{"compound": "copper cadmium tin sulfide (Cu2CdSnS4)", "space_group": "Pmn21, #31", "system": "cadmium-site mercury (HgCd), 1/4 substitution", "method": "DFT-r2SCAN", "substitution energy [eV]": 1.14}
{"compound": "intermetallic IrRh4Al5", "space_group": "P4/mmm, #123", "method": "DFT-HSE06", "density of states within about 0.2 eV of the Fermi level [states/eV per atom]": 0.158}
{"compound": "strontium aluminum hydride (SrAl2H2)", "space_group": "P-3m1, #164", "system": "(11-20) surface, 9.0 Å thick", "method": "DFT-PBEsol", "work function [eV]": 3.70}
{"compound": "scandium aluminum titanium oxide (ScAlTiO5)", "space_group": "Cmc21, #36", "system": "oxygen-site nitrogen (NO) (site 4 of 5), 1/30 substitution", "method": "r2SCAN+rVV10", "remark": "doubtful", "calculated widest gap near the Fermi level [eV]": 1.722}